DFT results

hexagonal MnNiGa in P63/mmc by r2SCAN → largest atomic moment 3.75 μB, magnetisation 1.19 T, size of the spin polarisation at Fermi level 3 %, lead of parallel spins over the best other order 77 meV per magnetic atom
Fe<sub>2</sub>(C<sub>2</sub>H<sub>10</sub>N<sub>2</sub>)(SO<sub>4</sub>)<sub>2</sub>F<sub>2</sub>·2H<sub>2</sub>O in P-1, #2 by r²SCAN+rVV10 → largest atomic moment 3.38 μB, magnetisation 0.00 T, lead of parallel spins over the best other order -32 meV per magnetic atom
ordered GdI<sub>0.5</sub>Cl<sub>2.5</sub> in Pm, #6 by r2SCAN (remark: the magnetic order is undecided) → largest atomic moment 6.98 μB, magnetisation 0.70 T, lead of parallel spins over the best other order 0.0 meV per magnetic atom
Bi<sub>8</sub>Ni<sub>8</sub>MoPr<sub>7</sub> in F-43m, #216 by HSE06 (remark: 4f moments left out) → largest atomic moment 1.22 μB, magnetisation 0.06 T
antiperovskite Co<sub>3</sub>MgC by r2SCAN → largest atomic moment 1.23 μB, magnetisation 0.00 T, size of the spin polarisation at Fermi level 0.00 %, lead of parallel spins over the best other order -34 meV per magnetic atom
RuY<sub>11</sub>F<sub>36</sub> in P1, #1 by r2SCAN → largest atomic moment 3.47 μB, magnetisation 0.00 T, lead of parallel spins over the best other order -1 meV per magnetic atom
NpCoGa5 in P4/mmm by r2SCAN → largest atomic moment 3.46 μB, magnetisation 0.00 T, size of the spin polarisation at Fermi level 0.00 %, lead of parallel spins over the best other order -150 meV per magnetic atom
Fe<sub>2</sub>RbAs<sub>2</sub> in I4/mmm, #139 by r2SCAN → largest atomic moment 2.96 μB, magnetisation 0.00 T, lead of parallel spins over the best other order -404 meV per magnetic atom